DFT results

Ag₅BiO₄ (P2₁/c); r²SCAN; net spin moment: 0.0 μ_B/atom
InAlP₂ (P-4m2); r²SCAN; ρ: 3.68 g/cm3; energy relative to competing phases: 14 meV atom⁻¹; cohesive energy per atom: 3.74 eV per atom
KCu₄MgV₃O₁₃ (P2₁/m); r²SCAN+U; maximum zone-center phonon frequency without the nonanalytic correction: 962 cm-1; fraction of the total IR intensity in the strongest line: 10 %; maximum IR mode intensity: 1586 km/mol per formula unit; volume-normalised total infrared band strength: 61.17 km/mol per Å³; strongest IR peak wavenumber: 621 cm-1
Sc3AsTe3 (P21/m); r²SCAN+rVV10; ΔHf: -1.4 eV per atom
Cd₂Sn₂Sb₃P (C2); HSE; calculated bandgap energy: 0.3 eV
AgHg₂InTe₄ (I-42m); HSE06+D3; calculated minimum direct energy gap: 0.58 eV; calculated band-gap energy (incl. SOC): 0.31 eV; ρ: 7.16 g/cm3; energy relative to competing phases: 5 meV atom⁻¹
NbSiO₄ (I4₁/amd); a calculation of effective masses (r²SCAN on HSE06's structure, without spin-orbit coupling) (remark: or more); smallest energy separation to the next band among states near the valence band maximum: 3.00 eV; VB1–VB2 splitting at the VBM: 3.00 eV
CaNiSi₂O₆ clinopyroxene; r²SCAN; ρ: 3.82 g/cm3; energy relative to competing phases: -10 meV atom⁻¹; cohesive energy per atom: 6.10 eV per atom
NiIr₂ (Immm); Eliashberg theory (on r²SCAN's linear response, with PBEsol's spin-orbit correction); λ⟨ω²⟩ (r2SCAN, with any SOC correction): 146 meV²; electron-phonon-coupling-weighted log-average phonon energy: 18.3 meV
La₃Re₂O₁₀ (C2/m); r²SCAN; ρ: 7.88 g/cm3; energy relative to competing phases: -27 meV atom⁻¹; cohesive energy per atom: 6.51 eV per atom
Sc₄FeAl₃ (P4/mmm); Meep, on r²SCAN; wire-grid polarizer extinction ratio at 193 nm: 19.0 dB; transmittance of the wire-grid polariser at a wavelength of 193 nm: 32 %
Mo₆Fe₁₁C₅ (C2/m), (100) surface plane; r²SCAN; WF: 4.5 eV
Rh₂ZrSi (Cmcm), (131) surface plane; r²SCAN; WF: 4.2 eV
Mn₂Au₅ (C2/m); r²SCAN; ΔHf: -0.3 eV per atom
Zn₃Mo₂O₉ (P2₁/m), (001) surface plane; r²SCAN; surface energy per unit area: 0.5 J m⁻²
Ba₄Zn₃Ga₅ (P-6m2), (0001) surface plane; r²SCAN; surface energy per unit area: 0.8 J m⁻²